Simulation summary

With dielectric-dependent PBE0, we obtain for a film of a-Si0.7Ca0.3O1.7 on GaAs (remark: a learned potential made the glass; this method failed its lab check) a computed band-gap energy of the gate insulator of 8.223 eV. Calculations on a film of a-Hf0.7In0.3O1.85 on GaN with dielectric-dependent PBE0 (remark: a learned potential made the glass) yield a computed band-gap energy of the gate insulator of 4.877 eV. With dielectric-dependent PBE0, we obtain for amorphous Lu0.8Si0.2O0.97N0.42 on GaN (remark: a learned potential made the glass) a computed band-gap energy of the gate insulator of 4.193 eV. Calculations on amorphous Mg0.8Sn0.2O1.2 on GaN with dielectric-dependent PBE0 (remark: a learned potential made the glass) yield a computed band-gap energy of the gate insulator of 4.818 eV. Calculations on amorphous Ti0.8Hf0.2O2 on GaN with dielectric-dependent PBE0 (remark: a learned potential made the glass) yield a computed band-gap energy of the gate insulator of 4.805 eV. Calculations on amorphous Zr0.6Hf0.4O2 on 4H-SiC with dielectric-dependent PBE0 (remark: a learned potential made the glass) yield a computed band-gap energy of the gate insulator of 5.632 eV. With dielectric-dependent PBE0, we obtain for a film of a-TaYO4 on 4H-SiC (remark: a learned potential made the glass) a computed band-gap energy of the gate insulator of 5.929 eV. With dielectric-dependent PBE0, we obtain for a film of a-Al2Ti2O7 on SiGe (remark: a learned potential made the glass; this method failed its lab check) a computed band-gap energy of the gate insulator of 5.570 eV. With dielectric-dependent PBE0, we obtain for amorphous La0.5Si0.5O1.5N0.17 on Si (remark: a learned potential made the glass; this method failed its lab check) a computed band-gap energy of the gate insulator of 5.718 eV. With dielectric-dependent PBE0, we obtain for a film of a-Tm2O3 on InP (remark: a learned potential made the glass; this method failed its lab check; 4f levels left out) a computed band-gap energy of the gate insulator of 5.656 eV. With dielectric-dependent PBE0, we obtain for a film of a-Hf0.9Zr0.1O2 on 4H-SiC (remark: a learned potential made the glass) a computed band-gap energy of the gate insulator of 6.125 eV.